Simulation summary

[LAK on r²SCAN geometries] amorphous Ga-Zn oxide (Ga:Zn = 2:1), Zn atom (bonded to 4 O; 3.44 Å from the defect) at interstitial H (charge -1; as H on metal; nearest metals Ga at 1.7 Å, Zn at 1.8 Å, Ga at 2.2 Å, Zn at 3.0 Å and Ga at 3.1 Å) (remark: such values missed their lab check; a learned potential made the glass; usually not the lowest form at this charge): C_Q(⁶⁷Zn) = 28.0 MHz